Calculated properties

| compound | case | functional | remark | result |
|---|---|---|---|---|
| non-crystalline In–Ga–Zn oxide with [In]:[Ga]:[Zn] = 2:1:3 | Zn atom (bonded to 4 O; 3.64 Å from the defect) at an O vacancy (charge +2; the missing O was bonded to 2 In and 1 Zn; nearest metals Zn at 2.3 Å, In at 2.3 Å, In at 2.8 Å, In at 3.1 Å and In at 3.2 Å) | LAK on r2SCAN geometries | such values missed their lab check; a learned potential made the glass; the sign means little, as η is near 1 | ⁶⁷Zn quadrupolar coupling constant C_Q -12.0 MHz |
| non-crystalline In–Ga–Zn oxide with [In]:[Ga]:[Zn] = 4:1:1 | Zn atom (with a share of the trapped electrons; neighbours O at 1.93, 1.94 and 2.15 Å; nearest metal In at 2.64 Å; 1.76 Å from the defect) at an O vacancy with one H 3.6 Å away (charge -1; as H on metal; the missing O was bonded to 2 In, 1 Ga and 1 Zn; the metals nearest to the vacant site are Zn at 1.8 Å, In at 1.8 Å, Zn at 2.5 Å, In at 2.7 Å and In at 3.5 Å) | LAK on r2SCAN geometries | such values missed their lab check; a learned potential made the glass; it may ionize in a larger cell; metals trap two of the electrons, and in HSE06 such forms are almost never as stable as charge +1 | ⁶⁷Zn quadrupolar coupling constant C_Q 24.5 MHz; quadrupolar asymmetry parameter η_Q 0.33 |
| non-crystalline Ga-Zn oxide of metal composition Ga:Zn = 1:2 | Zn atom (bonded to 4 O; 2.44 Å from the defect) at an O vacancy holding one H (charge -1; as H on metal; the missing O was bonded to 1 Ga and 2 Zn; nearest metals Zn at 1.5 Å, Ga at 1.6 Å, Zn at 1.9 Å, Ga at 3.2 Å and Zn at 3.2 Å) | LAK on r2SCAN geometries | such values missed their lab check; a learned potential made the glass; metals trap two of the electrons, and in HSE06 such forms are almost never as stable as charge +1 | ⁶⁷Zn quadrupolar coupling constant C_Q 20.6 MHz |
| non-crystalline Ga-Zn oxide of metal composition Ga:Zn = 5:1 | Zn atom (bonded to 5 O; to 4 O without the defect; 2.45 Å from the defect) at interstitial H (charge -1; as a hydroxyl; nearest metals Zn at 2.5 Å, Ga at 2.5 Å, Ga at 2.5 Å, Ga at 2.6 Å and Ga at 2.8 Å) | LAK on r2SCAN geometries | such values missed their lab check; a learned potential made the glass; metals trap two of the electrons; includes a lasting rearrangement of the glass | ⁶⁷Zn quadrupolar coupling constant C_Q -19.0 MHz |
| non-crystalline In–Ga–Zn oxide with [In]:[Ga]:[Zn] = 1:3:6 | Zn atom (bonded to 4 O; 3.14 Å from the defect) at interstitial H (charge -1; as a hydroxyl; nearest metals Zn at 2.4 Å, Ga at 2.4 Å, Ga at 2.6 Å, Ga at 2.8 Å and Zn at 3.1 Å) | LAK on r2SCAN geometries | such values missed their lab check; a learned potential made the glass; metals trap two of the electrons, and in HSE06 such forms are almost never as stable as charge +1 | ⁶⁷Zn quadrupolar coupling constant C_Q -14.2 MHz |
| non-crystalline In–Ga–Zn oxide with [In]:[Ga]:[Zn] = 2:1:2 | Zn atom (bonded to 4 O; 2.74 Å from the defect) at interstitial H (charge -1; as H on metal; nearest metals In at 1.8 Å, In at 2.0 Å, Zn at 2.4 Å, Zn at 2.7 Å and In at 3.2 Å) | r2SCAN | such values missed their lab check; a learned potential made the glass; usually not the lowest form at this charge | ⁶⁷Zn quadrupolar coupling constant C_Q -21.9 MHz; quadrupolar asymmetry parameter η_Q 0.74 |
| non-crystalline In-Zn oxide of metal composition In:Zn = 5:1 | Zn atom (bonded to 5 O; 3.65 Å from the defect) at interstitial H (charge -1; as H on metal; nearest metals In at 1.9 Å, In at 2.0 Å, Zn at 2.7 Å, In at 2.9 Å and In at 3.5 Å) | r2SCAN | such values missed their lab check; a learned potential made the glass; usually not the lowest form at this charge; includes a lasting rearrangement of the glass; the sign means little, as η is near 1 | ⁶⁷Zn quadrupolar coupling constant C_Q 23.4 MHz; quadrupolar asymmetry parameter η_Q 0.94 |
| amorphous Ga-Zn oxide (Ga:Zn = 2:1) | Zn atom (with a share of the trapped electrons; neighbours O at 2.00, 2.01 and 2.08 Å; nearest metal Zn at 2.39 Å; 2.55 Å from the defect) at interstitial H (charge -1; as a hydroxyl; nearest metals Ga at 2.4 Å, Zn at 2.5 Å, Zn at 3.1 Å, Ga at 3.1 Å and Zn at 3.2 Å) | HSE06 on r2SCAN geometries | such values missed their lab check; a learned potential made the glass; it may ionize in a larger cell; metals trap two of the electrons | ⁶⁷Zn quadrupolar coupling constant C_Q -18.7 MHz; quadrupolar asymmetry parameter η_Q 0.53 |